DFT results

β-ZrF4(100) with one added ZrF4 unit, reaction Zr(NH3)2* + 4 F* → ZrF4(NH3)2(g) at the added Zr atom (originally bonded to 6 F), 1.54 nm² cell / ωB97M-V//r2SCAN+rVV10 (remark: not checked against measurements) / energy to desorb the etch product 3.23 eV
gas-phase dissociative electron attachment e⁻ + SiH2(NMe3) → SiH(NMe3) + H⁻ / r2SCAN-D4//ωB97X-D3(BJ) (remark: not checked against measurements) / thermochemical onset at 0 K 2.49 eV
gas-phase protolysis Sc(N(CH3)2)3 + HCl → Sc(N(CH3)2)2Cl + HN(CH3)2 / collision theory for hard spheres 5 Å across (remark: not checked against measurements; no saddle was found, and the real rate may be far lower; the pair may be trapped as a complex) / log10 of an upper limit on the rate constant (cm³ molecule⁻¹ s⁻¹) at 100 °C in the high-pressure limit -9.4 / log10 of an upper limit on the rate constant (cm³ molecule⁻¹ s⁻¹) at 200 °C in the high-pressure limit -9.3 / log10 of an upper limit on the rate constant (cm³ molecule⁻¹ s⁻¹) at 300 °C in the high-pressure limit -9.3 / log10 of an upper limit on the rate constant (cm³ molecule⁻¹ s⁻¹) at 400 °C in the high-pressure limit -9.3
O-substituted wurtzite Al0.75Sc0.25N (anion-site fraction 6.25%) with compensating cation vacancies (cation-site fraction 2.08%), (0001) layer biaxially strained by 0%, one quasi-random Al35Sc12N45O3 structure, one polar domain / DFT-r2SCAN (remark: not checked against measurements) / piezoelectric constant e33 1.98 C/m2 / piezoelectric constant e31 -0.64 C/m2 / piezoelectric constant e15 -0.25 C/m2 / e31,eff of a substrate-clamped thin film -1.56 C/m2
clean α-Al2O3(0001) slab, C atom (bonded to 3 H and C) of intact adsorbed EtSH, adsorbed at an areal density of 0.73/nm² / HSE06 ΔSCF on r2SCAN+rVV10 geometries (remark: not checked against measurements) / C 1s BE shift referenced to C with 3 H and one C as bonded neighbours in ethanethiol vapour -0.34 eV
formation of cyclo[CH(O)CHCH2CHCHCH]* and H* from cyclo[CH(O)CHCH2CH2CHCH]* on the Rh(211) facet / rev-vdW-DF2 (remark: this method missed its lab check) / activation energy (E_a) relative to the adsorbed reactant state 0.26 eV
CH3C(O)CHCCH2 adsorbate on NiSi2(111), Si-terminated / detailed balance with unit sticking on rev-vdW-DF2 (remark: this method missed its lab check on binding energies) / common logarithm of the desorption rate coefficient k_des in s⁻¹ at 200 °C -9.1 / common logarithm of the desorption rate coefficient k_des in s⁻¹ at 300 °C -4.0 / common logarithm of the desorption rate coefficient k_des in s⁻¹ at 400 °C -0.4
bixbyite indium(III) oxide [Ia-3], Ti_In–V_In complex, charge -1, spin 1/2, on the In site with 6 O at a mean 2.18 Å and the In site with 6 O at a mean 2.19 Å, about C1 symmetry, nucleus: In with 6 O at 2.16 to 2.20 Å, 2.2 Å from the atom with the most spin / PBEsol on HSE06 geometries (remark: this charge is never the stable one) / ¹¹⁵In nuclear quadrupole coupling constant 163 MHz / Voronoi spin population of the atom -0.004 electrons
(2×1)-reconstructed silicon (100) surface with one bromine atom bonded to each dimer atom, one impact of a neutral 15 eV Ar atom, incident along the normal, on a line that passes 0.93 Å from Br 2.1 Å above the top and 0.70 Å from Si at the top, slab at 0 K / RPBE on r2SCAN geometries (remark: not checked against measurements; one trajectory, not a mean) / net impact-induced energy change after slab relaxation, counting departed species at rest and taking the unimpacted slab plus free projectile as zero 3.44 eV
amorphous In-Ga-Zn oxide (In:Ga:Zn = 10:1:1), In atom (bonded to 6 O; 3.69 Å from the defect) at an O vacancy holding one H (charge -1; as H on metal; the missing O was bonded to 4 In; nearest metals In at 1.7 Å, In at 1.9 Å, In at 2.2 Å, In at 3.1 Å and In at 3.7 Å) / DFT-r2SCAN (remark: such values missed their lab check, which had only other elements; a learned potential made the glass; it may ionize in a larger cell; metals trap two of the electrons, and in HSE06 such forms are almost never as stable as charge +1) / quadrupole coupling constant C_Q of ¹¹⁵In 78 MHz / EFG asymmetry parameter η 0.49
amorphous Ga-Zn oxide (Ga:Zn = 1:1), O atom (bonded to 1 Ga and 2 Zn; 3.23 Å from the defect) at interstitial H (charge +1; as a hydroxyl; nearest metals Ga at 2.3 Å, Zn at 2.3 Å, Ga at 2.4 Å, Ga at 2.6 Å and Zn at 2.8 Å) / HSE06 on r2SCAN geometries (remark: such values missed their lab check; a learned potential made the glass) / ¹⁷O quadrupolar coupling constant C_Q 5.42 MHz
beta-silicon nitride, C_i, overall spin moment 2 μB when the defect charge is 0, 1 μB when it is -1 / DD-r2SCAN (remark: such values missed their lab check) / Franck–Condon energy E_FC in final charge state 0, from the ground-state geometry of initial charge state -1 1.66 eV / Huang–Rhys factor in charge state 0, starting from the geometry of charge state -1 35 / effective harmonic phonon energy of the q = 0 potential energy curve in the 0/-1 configuration coordinate diagram 44 meV / Franck–Condon energy E_FC in final charge state -1, from the ground-state geometry of initial charge state 0 1.38 eV / Huang–Rhys factor in charge state -1, starting from the geometry of charge state 0 22 / effective harmonic phonon energy of the q = -1 potential energy curve in the 0/-1 configuration coordinate diagram 59 meV
Co at the metal/ceramic-type coincidence boundary joining Cu(111) to the Si-terminated (111) face of 3C-SiC, most compressed Cu site substituted (one solute per 0.72 nm²), 13:9 commensurate cells, misorientation 13.9°, SiC strains -1.4% and -1.4% / DFT-r2SCAN (remark: not checked against measurements; an idealized interface, with no sites tried inside the SiC) / E_seg vs. substitutional solute in bulk Cu (E_seg < 0: segregation favored) 0.02 eV
F interstitial in amorphous InGaZnO4 (cooling rate 270 K/ps), site occupied as fluoride at defect charge -1, F bound 2.02 Å from Ga and 2.32 Å from In, electron chemical potential at the CBM, ½F2 reference state / HISS (remark: a learned potential made the glass; not checked against measurements; one site in one model) / E_f (q = -1) -3.48 eV
the reaction Ti(N(CH3)2)3(Cp)* → Ti(cyclo[CCHCHCHCH])(N(CH3)2)3* + H* on Al-terminated Al3Ti(110) / r2SCAN+rVV10//rev-vdW-DF2 (remark: the same calculation in rev-vdW-DF2 missed its lab check) / activation energy (E_a) relative to the adsorbed reactant state 1.11 eV / E_TS relative to the gas-phase reactant -0.09 eV
H_i defect in amorphous In-Ga-Zn oxide, cation ratio In:Ga:Zn = 2:1:2, avg. over sites / DFT-HSE06 (remark: a learned potential made the glass; not checked against measurements; leaves out levels buried in the valence band, so may be too shallow; some of its traps are shallow in r2SCAN, and may ionise in a larger cell) / filled Kohn-Sham defect level relative to the conduction band minimum (charge -1, as a hydroxyl beside two trapped electrons) -0.69 eV
β-Ga2O3 [C2/m], N on O's site next to a vacancy of Ga, charge +4, at a 4-fold site of Ga and a 4-fold site of O, C1 but nearly Cs symmetry, atom: the defect's N, with 3 O as neighbours / DFT-r2SCAN / Einstein wavenumber ν̃_E in the stiffest direction with the remaining atoms held fixed 1203 1/cm / second-highest vibrational wavenumber from the single-atom partial Hessian (all other atoms frozen) 1168 1/cm / Einstein wavenumber along the softest principal axis (all other atoms fixed) 681 1/cm
reaction of Rh(CH2CHCH2)(CO)2 with CH3OH to form Rh(CH3O)(CO)2 and CH3CHCH2 in the gas phase / ωB97M-V//ωB97X-D3(BJ) (remark: this method missed its lab check on activation energies; the saddle lies below the separated products) / ΔH‡(298 K) relative to separated reactants on the singlet surface 61.3 kJ/mol
superlattice of alternating rutile TiO2 and SiO2 layers in the (001) orientation, period of 7 + 1 cation planes, zero-stress cell, C2/m symmetry, axes of the ideal rutile cell with a ≤ b, single domain, constant strain, T = 0 K / DFT-PBEsol (remark: the same calculation in r2SCAN+rVV10 missed its lab check; undoped rutile TiO2 comes out much too soft) / mean zero-frequency dielectric permittivity ε(0) 127 / static dielectric constant along the stacking direction 161 / a-axis static dielectric constant 110 / ε_b(0) 110 / static ε_r along c 161
wurtzite-structure Al0.75Sc0.25N with 8.33% of its cation sites occupied by Ga, film orientation (0001), +1% biaxial strain, Al32Sc12Ga4N48 simulation cell, one quasi-random structure / DFT (LDA) (remark: the same calculation in r2SCAN+rVV10 missed its lab check) / k_t^2 22.4 %
gaseous SiMeF2, name: difluoro(methyl)silicon / binary-encounter-Bethe (BEB) theory on Hartree-Fock orbitals with an ωB97M-V threshold (remark: not checked against measurements) / Maxwell-averaged electron ionisation rate coefficient ⟨σv⟩ at T_e = 2 eV 1.6e-16 m³/s / Maxwell-averaged electron ionisation rate coefficient ⟨σv⟩ at T_e = 3 eV 1.1e-15 m³/s / Maxwell-averaged electron ionisation rate coefficient ⟨σv⟩ at T_e = 5 eV 7e-15 m³/s / Maxwell-averaged electron ionisation rate coefficient ⟨σv⟩ at T_e = 10 eV 4e-14 m³/s
O2 as a molecular interstitial in an amorphous oxide with cation composition In:Ga = 1:1, Fermi energy at the conduction band edge, relative to gaseous O2 / DFT-HSE06 (remark: a learned potential made the glass; not checked against measurements, and a related check on crystals missed; without dispersion) / standard deviation σ of ΔE_f(q = 0) over sites adjoining voids 0.42 eV / standard deviation σ of ΔE_f(q = -1) over sites adjoining voids 0.27 eV / standard deviation σ of ΔE_f(q = -2) over sites adjoining voids 0.54 eV
OH-terminated wz-CoO(0001), 5.7 bridge-bonded OH per nm², a model for cobalt's native oxide, reaction pyridine → C5H4N* + H* (by C-H scission), supercell area of 1.40 nm² / optB88-vdW//r2SCAN+rVV10 (remark: r2SCAN+rVV10 missed its lab check on barriers; a lower path may exist; other bonds change too; this method nearly closes the oxide's gap) / E_TS relative to the separated reactants -0.23 eV
one Re atom on free-standing monolayer h-BN with a six-atom hole (one ring), where it lands / r2SCAN+rVV10 (remark: this method missed its lab check) / perpendicular distance from the mid-plane of the sheet 0.00 Å
clean NiAl(110) surface, C atom (bonded to 3 H and C; one of 2 alike) of intact adsorbed SiH3(NEt2), adsorbed at an areal density of 1.08/nm² / r2SCAN ΔSCF on r2SCAN+rVV10 geometries (remark: its lab check passed, but had no case like this; the hole is probably overscreened in this small cell) / C 1s core-level binding energy relative to E_F (calibrated against one experimental peak) 285.04 eV
amorphous HfO2 with 6.7 OH per nm², reaction [C4H9O3P]H* + HfCp(NMe2)3 → [C4H9O3P]Hf(C5H5)(NMe2)2* + HNMe2 (HfCp(NMe2)3 = (cyclopentadienyl)tris(dimethylamido)hafnium) at a full inhibitor layer of butylphosphonic acid (bound by BuPO3H2 + OH* → PC4H10O3* + H2O; 3.3 per nm²), less one molecule per cell,, 1.19 nm² cell / optB88-vdW//r2SCAN+rVV10 (remark: not checked against measurements; one patch of a glass that a learned potential made) / final-state energy with products adsorbed, relative to reactants at infinite separation -1.49 eV / energy of the separated products relative to the separated reactants -1.35 eV
chd adsorbed on Si-terminated tetragonal WSi2(112), chd: 1,3-cyclohexadiene / RPBE//rev-vdW-DF2 (remark: the same calculation in rev-vdW-DF2 missed its lab check on binding energies) / harmonic ΔG_ads at 200 °C, 10 Pa 0.45 eV / harmonic ΔG_ads at 300 °C, 10 Pa 0.73 eV / harmonic ΔG_ads at 400 °C, 10 Pa 1.02 eV
glassy Ta3N5, reaction Ta-N + H2O → Ta-OH + H-N of one molecule with one Ta-N bond, at one 1.93 Å bond picked for a low transition state and for a low product, with the attacked Ta bonded to 6 N, and the leaving N to 2 Ta at an angle of 145° to the bond, with the molecule beside it, before it reacts / r2SCAN+rVV10 (remark: a learned potential made the glass; other bonds change too) / distance between the attacked Ta and the leaving N 2.00 Å / Ta···O separation of the attacked centre and the guest molecule's O 2.66 Å / distance between the attacking molecule's oxygen and the transferring hydrogen 1.01 Å / distance between the leaving N and the transferred H 1.72 Å
the reaction vtms* → Si(CH3)2(CHCH2)* + CH3* on Cu(111), vtms: vinyltrimethylsilane, SiC5H12 / harmonic transition-state theory on RPBE//rev-vdW-DF2 / log10(k_rev/s⁻¹) at 300 °C, per site at unit coverages 2.1 / log10 of the reactive sticking probability at 300 °C -27.1
single Rh adatom on a pseudomorphic monolayer Rh film on Ir(111) / r2SCAN+rVV10 (remark: functionals disagree on its spin; the added element's arrangement is assumed) / nearest Rh neighbor distance in the transition-state geometry of the most favorable hop 2.41 Å / height h at the TS of the most favorable hop, above the top atom of the clean surface 1.94 Å / Bader partial charge at the lowest-barrier hop's transition state 0.03 e / abs(μ_spin) on the adatom (Hirshfeld, easiest-hop saddle) 1.28 μB
amorphous 1:2:1 indium-gallium-zinc oxide, O atom (bonded to 1 In and 2 Ga at 1.85 to 2.28 Å), pristine, quenched model 3 / LAK on r2SCAN geometries (remark: such values missed their lab check; a learned potential made the glass) / ¹⁷O quadrupolar coupling constant C_Q -2.88 MHz
gas-phase oxidative addition of NH3 to Rh(CH2CHCH2)(CO) to form RhH(CH2CHCH2)(NH2)(CO) / transition-state theory with Eckart tunneling on CCSD(T)//ωB97X-D3(BJ) (remark: the same calculation in ωB97M-V missed its lab check on rates; may be far slower at low pressure; the pair may be trapped as a complex; its basis overbinds saddles with such heavy atoms, so the barrier is probably too low) / log₁₀[k_∞(100 °C)/(cm³ molec⁻¹ s⁻¹)] -16.8 / log₁₀[k_∞(200 °C)/(cm³ molec⁻¹ s⁻¹)] -16.1 / log₁₀[k_∞(300 °C)/(cm³ molec⁻¹ s⁻¹)] -15.7 / log₁₀[k_∞(400 °C)/(cm³ molec⁻¹ s⁻¹)] -15.3